DFT results

Within PBEsol, the (11-20) surface of La2IrAgSb2 (R3m) (4.7 Å film) is found to have a conduction band minimum below the vacuum level of 2.8 eV. Within r2SCAN+D3(BJ), a Hg-on-Ga substitution (site 2 of 4) in ordered GaTe0.25Se0.75 (P3m1) (1 out of 16) (remark: doubtful: the moment doesn't fit the electron count, so bands are partly filled on this k-mesh) is found to have a calculated widest gap in the density of states around EF of 0.533 eV and a calculated highest occupied to lowest unoccupied eigenvalue gap of 0.000 eV. Within PBE, NaAgCl2 (P2/m) is found to have a calculated widest gap in the density of states around EF of 2.071 eV and a calculated highest occupied to lowest unoccupied eigenvalue gap of 2.071 eV. the Rb4PdPtC4 (010) surface (C2/m) (5.3 Å thick film) was studied in r2SCAN (remark: doubtful: it includes the strain energy of another functional's geometry), where its surface energy σ equals 0.3 J/m². Within PBEsol, nickel is found to have a cell parameter a of 3.464 Å. Experimentally, Ni (Fm-3m) has a = 3.51 Å (ground state). A (110) slab of sphalerite (zinc sulfide) (3.9 Å thick film) was studied in PBE, where its calculated direct gap Eg,dir equals 2.825 eV. Experiment gives ZnS (sphalerite, F-43m) a band gap of 3.8 eV (p-type). the laurionite-type HPbOBr (100) surface (10.9 Å thick film) was studied in optB86b-vdW, where its conduction band minimum below the vacuum level equals 3.9 eV. Within r2SCAN, the zirconium germanate (100) surface (C2/m) (5.6 Å thick film) is found to have a conduction band minimum below the vacuum level of 2.6 eV.